DFT results

Compound	Space group	Case	Functional	Remark	E_f [eV]
trigonal TiPt3Se8	P-3m1	Vac(Se)[0] defect (site 2 of 4), 36-atom supercell, referenced to the pure elements	HSE06+D3(BJ)	doubtful: it includes the strain energy of another functional's geometry	2.4
Cs5KBi2	P-6m2	neutral K-on-Cs antisite (next to 3 Bi and 6 Cs), 32-atom cell, from the pure elements	DFT-LDA	doubtful: it includes the strain energy of another functional's geometry	0.1
Mg2La3Ga9	C2/m	neutral Mg interstitial, 28-atom cell, from the pure elements	DFT (PBEsol)	-	0.7
TiGaF5	C2/c	neutral Ga-on-Ti antisite, 28-atom cell, from the pure elements	HSE06 hybrid DFT	doubtful: it includes the strain energy of another functional's geometry	4.2
rhombohedral Ti3Ag3S8	R-3m	Xe(i)[0] defect, 28-atom supercell, referenced to the pure elements	r2SCAN meta-GGA	-	3.1
Mg2Hg2ZnS5	Cm	neutral Hg-on-S antisite (next to 1 Hg and 3 Mg), 30-atom cell, from the pure elements	MACE-MPA-0 (machine-learned potential)	-	3.0
monoclinic InGaAlSb3	Cm	Vac(Ga)[0] defect, 36-atom supercell, referenced to the pure elements	PET-OMAD-S (machine-learned potential)	-	2.1
rhombohedral La3MoO6	R-3	H(i)[0] defect, 40-atom supercell, referenced to the pure elements	HSE06 hybrid DFT	not the ground state; doubtful: two programs disagree under PBEsol	0.5
SrPtGa6	P4/mmm	neutral Pt-on-Ga antisite (5-fold site), 32-atom cell, from the pure elements	HSE06 hybrid DFT	doubtful: it includes the strain energy of another functional's geometry	-1.4
orthorhombic ordered WS1.5Se0.5	Imm2	H(i)[0] defect, 24-atom supercell, referenced to the pure elements	rev-vdW-DF2	doubtful: it includes the strain energy of another functional's geometry	1.3
ScCoNiGa	F-43m	neutral Sc-on-Co antisite, 32-atom cell, from the pure elements	DFT (PBEsol)	-	1.2
ScHf2Zr4Ti	P4/mmm	neutral Ti-on-Sc antisite, 32-atom cell, from the pure elements	HSE06 hybrid DFT	doubtful: it includes the strain energy of another functional's geometry	0.1